Ca<sub>4</sub>N<sub>2</sub>HCl in R-3m by PET-MAD-S 1.6 (machine-learned potential) => volume per atom 17.5 Å^3/atom
AgIn<sub>3</sub>As<sub>2</sub>S<sub>2</sub> in P-4m2, at 1.5 GPa by PBEsol (remark: without LO-TO splitting) => highest Γ-point phonon frequency 291 cm^-1
VW<sub>2</sub>Mo<sub>5</sub> in I4/mmm by r2SCAN => electronic DOS in a window of about ±0.2 eV centered on the Fermi energy 0.469 states/eV per atom
Tl<sub>5</sub>P<sub>3</sub>S<sub>3</sub> in Pmm2 by PET-OMat-S (machine-learned potential) => arithmetic mean of the Voigt and Reuss shear moduli 12.70 GPa, Hill-averaged Young's modulus 32.82 GPa, frequency of the highest optical mode at Γ in the computed cell 301.6 cm^-1, Poisson's ratio ν<sub>H</sub> in the Hill approximation 0.292, polycrystalline longitudinal sound velocity 2.661 km/s, transverse elastic wave velocity in the polycrystal 1.441 km/s
HfGe<sub>4</sub>SiN<sub>8</sub> in R3m by PET-OMat-S (machine-learned potential) => elastic modulus C<sub>44</sub> 130.8 GPa, Poisson's ratio ν<sub>H</sub> in the Hill approximation 0.220, polycrystalline longitudinal sound velocity 7.539 km/s, transverse elastic wave velocity in the polycrystal 4.517 km/s, elastic-constant Debye temperature T<sub>D</sub> 678.2 K
K<sub>2</sub>PbHgCl<sub>6</sub> in R3 by HSE06 => volume per atom 31.2 Å^3/atom
Hf<sub>2</sub>N<sub>2</sub>Se in P6<sub>3</sub>/mmc by PBEsol => computed direct band gap 1.755 eV
ordered Al<sub>0.5</sub>In<sub>0.5</sub>SiS<sub>3</sub> in Cm by HSE06+D3(BJ) => E<sub>f</sub> -0.84 eV atom⁻¹
K<sub>2</sub>CdSnS<sub>4</sub> in I-4 by LDA => effective mass of electrons 0.31 mₑ
TiAuIn in F-43m by PET-OMAD-S (machine-learned potential) => polycrystalline longitudinal sound velocity 4.405 km/s, transverse elastic wave velocity in the polycrystal 2.306 km/s, elastic-constant Debye temperature T<sub>D</sub> 281.4 K
AgGeP in R3m by PET-OMAD-S (machine-learned potential) => volume per atom 18.3 Å^3/atom
GeC in P-6m2, -3% biaxial strain in the (0001) plane, other dimensions held by TM => strain energy 36.07 meV/atom, ⟨σ<sub>∥</sub>⟩ (tension positive) -16.60 GPa
Ta<sub>2</sub>Al in I4/mmm by SOGGA => electronic DOS in a window of about ±0.2 eV centered on the Fermi energy 0.945 states/eV per atom, mean carrier speed at the Fermi energy 3.130 10⁵ m/s
ZrW<sub>2</sub>Si<sub>6</sub> in C222 by PBEsol => volume per atom 14.2 Å^3/atom
ordered In<sub>0.25</sub>Al<sub>0.75</sub>P<sub>0.5</sub>As<sub>0.5</sub> in Pmm2 by RS-DDH => computed direct band gap 2.063 eV
Ca2Rh2Hg in Immm, on the lattice of Ca2Rh2Zn by HSE06 => softest optical mode frequency at q = 0 (negative if unstable) 75.98 cm^-1